Calculated properties

Q: What does PBEsol give for MgHfTiAg in P4mm?
A: The volume is 19 Å³ per atom.

Q: What does WC give for orthorhombic Cu2InBSe4 in Aem2?
A: The calculated band gap is 0.0 eV.